DFT-r2SCAN gives Mg₂Ta₇H₁₁ (C2/m) a volume of 9.5 Å³ per atom.